Compound	Case	Method	Remark	+2/0 trap level above the valence band edge of 4H-SiC [eV]
O vacancy in the near-interface region of the SiO2/4H-SiC stack with polar interfaces, model 3	interface 2, 4H-SiC (000-1) (C face)/amorphous SiO2, d = 5.2 Å into the SiO2, site bonded to 2 Si atoms	DFT-r2SCAN	one site in one model; not converged with the cell's size; the same calculation in HSE06 missed its lab check	0.16